crystal & symmetry & system & experiment & method & result \\
\hline
YScZrO5 & P-1 & - & - & r²SCAN & density 5.05 g/cm³; energy above competing phases 39 meV/atom; cohesive energy 7.31 eV/atom \\
Na3AgPd2Te4 & Cm & - & - & r²SCAN & energy of formation -0.64 eV per atom \\
tetragonal intermetallic Au$_2$Ga$_3$Al & P4/mmm, tetragonal & - & - & r²SCAN & energy of formation -0.28 eV per atom \\
tetragonal thorium gallium arsenide (Th$_2$GaAs) & I4$_1$/amd, tetragonal & - & - & r2SCAN+rVV10 & energy of formation -1.02 eV per atom \\
tetragonal nickel zinc arsenide (Ni$_2$ZnAs$_2$) & I4/mmm, tetragonal & - & - & r2SCAN+rVV10 & net moment 0.00 μB per atom \\
rhombohedral Ir$_2$Sc$_2$FeNa$_3$O$_9$ & R3m, rhombohedral & - & - & r²SCAN & density 6.43 g/cm³; energy above competing phases 67 meV/atom; cohesive energy 5.35 eV/atom \\
tetragonal intermetallic YTiNb & I4/mmm, tetragonal & - & - & r²SCAN & volume 23.9 Å³ per atom \\
V2SiO4 & Fd-3m & - & - & r2SCANh & energy of formation -2.81 eV per atom \\
monoclinic AlScSiO$_5$ & C2/c, monoclinic & - & - & the learned potential PET-MAD, at its own relaxed structure and not DFT's & volume in a learned potential, at its own relaxed structure 10.88 Å³ per atom; formation energy in a learned potential, at its own relaxed structures -3.347 eV per atom; energy above rivals in a learned potential, at its own relaxed structures 58 meV per atom \\
ZrSi6 & Pmma & - & - & r²SCAN & energy of formation -0.06 eV per atom \\
hexagonal vanadium molybdenum carbide (V$_3$MoC$_4$) & P6$_3$/mmc, hexagonal & - & - & r²SCAN & shear modulus 217 GPa; Young's modulus 531 GPa \\
BBi & F-43m & - & - & r2SCAN+rVV10 & net moment 0.00 μB per atom \\
TiMn3RuP4 & P21/m & - & - & r2SCAN+rVV10 & energy of formation -0.71 eV per atom \\
monoclinic chromium molybdenum fluoride (CrMoF$_7$) & P2$_1$, monoclinic & - & - & r2SCAN+U+rVV10 & calculated band gap 1.91 eV \\
triclinic copper indium aluminum telluride (CuInAlTe$_4$) & P-1, triclinic & - & - & r2SCAN+rVV10 & net moment 0.00 μB per atom \\
monoclinic ZrHPO$_4$F$_2$ & P2, monoclinic & - & - & HSE & calculated band gap 6.24 eV \\
cubic barium copper germanide (Ba$_3$Cu$_3$Ge$_{20}$) & Pm-3n, cubic & temperature: melting, phases: both & - & ab initio molecular dynamics (r2SCAN, at a learned potential's melting point) & volume of the crystal at the calculated melting point, by ab initio dynamics 23.89 Å³ per atom \\
tetragonal YbLi$_2$GeTe$_4$ & I-42m, tetragonal & - & - & r2SCAN+rVV10 & bulk modulus 29 GPa \\
triclinic CoWO₃(SeO₄) & P1̄ & - & - & r2SCAN+U+rVV10 & energy of formation -1.37 eV per atom \\
trigonal AlGaZnAs$_2$S & P3m1, trigonal & - & - & HSE & calculated least direct gap 1.68 eV; density 4.32 g/cm³; energy above competing phases 8 meV/atom \\
trigonal platinum indium telluride (PtIn$_2$Te$_5$) & P-3, trigonal & - & - & r2SCAN+rVV10 & volume 33.5 Å³ per atom \\
orthorhombic YFeO3 & Pnma & - & saturation magnetisation = 0.0106 T (orthoferrite, weak net moment of canted antiferromagnet) & HSE & largest atomic moment 3.98 μB; magnetisation 0.00 T; lead of parallel spins over the best other order -189 meV per magnetic atom \\
monoclinic Cr$_5$C$_2$Se & P2$_1$, monoclinic & - & - & r²SCAN & energy of formation -0.10 eV per atom \\
triclinic silver zirconium oxide (AgZrO$_3$) & P-1, triclinic & - & - & r²SCAN & largest atomic moment 0.40 μB; magnetisation 0.00 T \\